Calculated properties

1. clean Ru(0001), N atom (bonded to 2 H and C, and to Ru of the surface) of intact adsorbed BuNH2, adsorption density 0.99 nm⁻²: r2SCAN ΔSCF on r2SCAN+rVV10 geometries (remark: not checked against measurements) core-level N 1s binding-energy shift (relative to N bonded to 2 H and C in gaseous BuNH2, after adding the adsorbate-free surface's work function) 0.02 eV, initial-state part of the N 1s shift (relative to N bonded to 2 H and C in gaseous BuNH2, after adding the adsorbate-free surface's work function) 3.15 eV, final-state (screening) part of the N 1s shift (relative to N bonded to 2 H and C in gaseous BuNH2, after adding the adsorbate-free surface's work function) -3.13 eV
2. silicon, Sb_Si–N_i complex, charge +2, atom: N with 3 Si at 1.70 to 1.79 Å, part of the defect: r2SCAN ΔSCF (remark: such values missed their lab check; one k-point can split like atoms by about 0.3 eV) N 1s core-level binding energy shift relative to substitutional N on the Si site in charge state -1 0.94 eV, N 1s BE shift due to initial-state effects, relative to the N-on-Si defect at q = -1 0.59 eV, final-state contribution to the N 1s core-level shift relative to N on the Si site in charge state -1 0.35 eV
3. α-cristobalite SiO2(101) with 4.9 single silanols per nm², N atom (in C6H17HfN2; bonded to 2 C and Hf; one of 2 alike) of the adsorbed product of the step O-Hf(NEtMe)3* + H2 → O-HfH(NEtMe)2* + HNEtMe (earlier: Hf(NEtMe)4 binds at O-H and loses NEtMe as HNEtMe), coverage 0.61 per nm²: HSE06 ΔSCF on r2SCAN+rVV10 geometries (remark: not checked against measurements; the product may have lower forms) N 1s BE shift with respect to N attached to 2 C and one Hf in gas-phase tetrakis(ethylmethylamino)hafnium 0.03 eV
4. aluminum nitride, Ta_Al, charge +2, atom: N with 1 Ta at 1.94 Å and 3 Al at 1.94 to 1.96 Å, 1.9 Å from the defect: HSE06 ΔSCF on r2SCAN geometries (remark: such values missed their lab check) EB(N 1s) − EB(N 1s, perfect crystal) 1.78 eV
5. beta-silicon nitride, Ge_Si–H_i complex, charge -1, atom: N with 2 Si at 1.70 Å and 1 Ge at 2.03 Å, 1.8 Å from the defect: PBEsol ΔSCF on r2SCAN geometries (remark: such values missed their lab check) nitrogen 1s core-electron binding energy minus its value at the same site in the defect-free lattice -1.48 eV, N 1s core-level shift with respect to the site-averaged pristine bulk value -1.38 eV
6. p(2×2)-O/Ir(111) (0.25 ML, fcc hollow), N atom (bonded to 2 C and Zr, and to Ir of the surface; one of 2 alike) of intact adsorbed Zr(NMe2)4, adsorption density 0.98 nm⁻²: RPBE ΔSCF on r2SCAN+rVV10 geometries (remark: not checked against measurements) N 1s XPS chemical shift vs. N bonded to 2 C and Zr in gas-phase Zr[N(CH3)2]4 (adsorbate-free surface work function added) 0.50 eV
7. pristine (-111) facet of m-ZrO2, N atom (in C9H24HfN3; bonded to 2 C and Hf) of the adsorbed product of the step Hf(NEtMe)4 → Hf(NEtMe)3* + NEtMe*, adsorption density 0.75 nm⁻²: PBEsol ΔSCF on r2SCAN+rVV10 geometries (remark: not checked against measurements; the product may have lower forms) N 1s BE shift with respect to N attached to 2 C and one Hf in gas-phase tetrakis(ethylmethylamino)hafnium 0.06 eV
8. O(2×1)/Mo(110) with threefold-hollow adsorption at θ_O = 0.5, N atom (bonded to 2 C and Hf, and to 2 Mo of the surface) of intact adsorbed Hf(NMe2)4, adsorption density 0.89 nm⁻²: RPBE ΔSCF on r2SCAN+rVV10 geometries (remark: not checked against measurements; partly dissociated, with a bond stretched by over 18%; at best metastable, as a reacted form is lower) ΔBE(N 1s) vs. N bonded to 2 C and Hf in Hf(NMe2)4(g) after adding Φ of the adsorbate-free surface 0.46 eV
9. gallium nitride, As_N–Ga_i complex, charge +1, atom: N with 4 Ga at 1.97 Å, 2.8 Å from the defect: PBEsol ΔSCF on r2SCAN geometries (remark: such values missed their lab check) EB(N 1s) − EB(N 1s, perfect crystal) 0.44 eV
10. model 2 of the SiO2/Si3N4 interface, N atom (bonded to 3 Si at 1.70 to 1.78 Å; 2.5 Å from the defect's centre; 6.6 Å into the amorphous Si3N4 from the interface) at an N dangling bond (backed by two Si) (charge 0; spin moment 1 μB; 5.1 Å into the amorphous Si3N4 from the interface) in a stack: HSE06 ΔSCF (remark: atoms' shifts narrowly missed their lab check; one small model of the interface; the mean of any spin-split line) N 1s core-level shift with respect to the mean binding energy in the interior of a-Si3N4 without the defect 0.04 eV
11. OH-terminated amorphous HfO2 (6.7 OH nm⁻²), N atom (bonded to H, N and C; donating an H bond to O) of intact adsorbed benzotriazole, adsorption density 0.84 nm⁻²: HSE06 ΔSCF on r2SCAN+rVV10 geometries (remark: not checked against measurements; one small patch, and a learned potential made the glass) core-level N 1s binding-energy shift (relative to N bonded to H, C and N in gaseous benzotriazole) -1.15 eV
12. amorphous InGaZnO4 with 6.9 OH per nm², N atom (in H8NSi3; bonded to 3 Si) of reacted trisilylamine (split into H8NSi3 (on O) and H (on Ga)), coverage 0.86 per nm²: r2SCAN ΔSCF on r2SCAN+rVV10 geometries (remark: not checked against measurements; one small patch, and a learned potential made the glass; the surface is metastable, as it has a lower form; other products may be lower) ΔEB(N 1s) relative to N bound to 3 Si in SiH3(NSi2H6)(g) -1.22 eV, N 1s CLS in the initial-state approximation, relative to N bonded to 3 Si in an isolated SiH3(NSi2H6) molecule -0.22 eV, final-state contribution to the N 1s core-level shift relative to N bonded to 3 Si in gas-phase SiH3(NSi2H6) -1.00 eV